[r2SCAN with semicore states] amorphous InGaZnO4 quenched at 270 K/ps, O atom (bonded to 1 In, 1 Ga and 2 Zn at 1.84 to 2.17 Å), defect-free, melt-quenched sample 2 (remark: such values missed their lab check; a learned potential made the glass): ¹⁷O quadrupolar coupling constant C_Q = -2.37 MHz